Simulation summary

[r²SCAN] Ba2IrPtSi2 [Cmc21], (100) surface plane: surface energy = 0.5 J/m²
[r²SCAN+rVV10] Au2SiS3 [Cmce], (021) surface plane: surface energy = 0.4 J/m²
[r²SCAN+U+rVV10] Li4Cr5F30 [P-1], (11-1) surface: surface energy = 0.2 J/m²
[r²SCAN+rVV10] Be2AlSbTe2 [Cc], (33-1) surface: surface energy = 0.7 J/m²